Calculated properties

PbGe2O6 (P-31m) was studied in an estimate of the branch point (r2SCAN), where its EBP − E_VBM equals 2.96 eV.

hexagonal Nb2AlC(0001) on a rhombohedral GaF3(01-12) substrate was studied in r2SCAN+rVV10, where its minimum interfacial distance equals 2.10 angstrom and its dipole potential step across the interface equals -1.78 eV.

Within r2SCAN+rVV10, 1L-MoTe2 contacted by Td-WTe2 is found to have a rigid work of separation of 0.298 J/m^2, an interfacial separation d_int of 3.49 angstrom, a work function Φ of the contact of 4.70 eV and a vacuum level with the sheet relative to that without it of 0.0194 eV.

Within r2SCAN+rVV10 with HSE06 band edges, a SiO2(101) [P41212]/trigonal MgCl2(0001) heterostructure is found to have a valence band offset Ev(film) − Ev(substrate) of -0.226 eV and a conduction band offset Ec(film) − Ec(substrate) of 0.328 eV.

Within HSE06 + spin-orbit coupling, In0.8125Ga0.1875As0.5625P0.4375/In0.5Al0.5As0.75P0.25 on InP(001) is found to have a conduction band offset Ec(second layer) − Ec(first layer) of 0.524 eV, a valence band offset Ev(first layer) − Ev(second layer) of 0.184 eV, a calculated energy gap of the first layer of 0.880 eV and a calculated energy gap of the second layer of 1.59 eV.

Within r2SCAN+rVV10, cubic CsF(100) on a trigonal BaZnO2(10-12) substrate, coincidence cell 2 is found to have a work of separation W_sep of 0.490 J/m^2, a minimum interfacial distance of 2.61 angstrom and a dipole potential step across the interface of -0.878 eV.

Within r2SCAN+rVV10, orthorhombic HfSi2(021) on a rock-salt MgO(100) substrate is found to have a minimum interfacial distance of 1.85 angstrom and a dipole potential step across the interface of 1.96 eV.

a trigonal SnS2(0001)/orthorhombic P(010) heterostructure was studied in r2SCAN+rVV10 with HSE06 band edges, where its valence band offset Ev(film) − Ev(substrate) equals -1.84 eV and its conduction band offset Ec(film) − Ec(substrate) equals 0.0478 eV.

a fluorite CaF2(111)/trigonal Er2O2Se(0001) heterostructure was studied in r2SCAN+rVV10 with HSE06 band edges (remark: 4f levels left out), where its valence band offset Ev(film) − Ev(substrate) equals -5.14 eV and its conduction band offset Ec(film) − Ec(substrate) equals 1.38 eV.

a rock-salt LiF(100)/cubic Li2AgSb(100) heterostructure was studied in r2SCAN+rVV10 with HSE06 band edges, where its valence band offset Ev(film) − Ev(substrate) equals -7.16 eV and its conduction band offset Ec(film) − Ec(substrate) equals 4.03 eV.

Fm-3m VN(100) on Fm-3m TiN(100) was studied in r2SCAN+rVV10, where its work of separation W_sep equals 3.63 J/m^2, its minimum interfacial distance equals 2.05 angstrom and its work function of the film minus that of the substrate equals 0.856 eV.

Within r2SCAN meta-GGA, the (110) surface of delta-TaN (remark: perhaps lowered by a distortion) is found to have a surface energy per unit area of 1.62 J/m^2.

rhombohedral Al2O3(0001) on an α-Mg3Sb2(10-11) substrate was studied in r2SCAN+rVV10, where its work of separation W_sep equals 1.75 J/m^2, its minimum interfacial distance equals 2.00 angstrom and its dipole potential step across the interface equals 0.487 eV.

Within a learned potential, on a structure that the potential relaxed and DFT didn't, HfRu2PtIn2 (P4/mmm) is found to have a mean atomic volume of the structure optimised with a machine-learned potential and not with DFT of 16.64 Å³ per atom, a ΔEf with both energy and relaxation from an ML potential instead of DFT of -0.514 eV atom⁻¹ and a MLIP energy above competing phases (MLIP-relaxed structure, no DFT relaxation) of 38 meV atom⁻¹.

Within PBE0, NH4NaLi2Lu3Be2F17 (R3) is found to have a ΔEf of -3.13 eV atom⁻¹.

Fm-3m SrF2(110) on I41/amd CaCrO4(101), fit 3 was studied in r2SCAN+rVV10 with HSE06 band edges, where its valence band offset Ev(film) − Ev(substrate) equals -2.06 eV and its conduction band offset Ec(film) − Ec(substrate) equals 3.46 eV.